mercury zinc indium oxide (HgZn<sub>2</sub>In<sub>2</sub>O<sub>6</sub>) [R3m] by r2SCANh → calculated band gap 1.1 eV
InAl4P2Sb3 [R3m] by r2SCAN+D3(BJ)-ATM (remark: doubtful: the gap is so narrow that the bands may be crossed or inverted) → calculated band gap 0.1 eV
InGa<sub>3</sub>Sb<sub>3</sub>As [Cm] by PBEsol+D3(BJ) → calculated band gap 0.0 eV
ScTi2PdN [I4/mcm] by r2SCAN meta-GGA → calculated band gap 0.0 eV
chalcopyrite AgGaS<sub>2</sub> [I-42d] by HSE06 hybrid DFT → calculated band gap 2.2 eV; vs lab value: band gap 2.73 eV
lead titanium tin oxide (PbTi<sub>2</sub>SnO<sub>6</sub>) [Amm2], (001) in-plane biaxial strain of +2.4% by DD-PBE0 → calculated band gap 2.4 eV
Zr-Pt-Ni compound ZrPtNi<sub>4</sub> [F-43m], at 7.5 GPa by HSE06 hybrid DFT → calculated band gap 0.0 eV
Cd3BeSe4 [R3m] by HSE06 hybrid DFT → calculated band gap 1.8 eV
Al<sub>3</sub>PSb<sub>2</sub> [I-4m2] by B3PW91 → calculated band gap 1.9 eV
SnGe2Si5 [P-42m], +2% uniaxial strain along [001] by WC (remark: doubtful: the gap is so narrow that the bands may be crossed or inverted) → calculated band gap 0.1 eV
Ga4AlPAs4 [R3m], -2.25% biaxial strain in the (0001) plane by DFT-LDA → calculated band gap 0.7 eV
YAg5Sb [P4/mmm] by DFT-LDA → calculated band gap 0.0 eV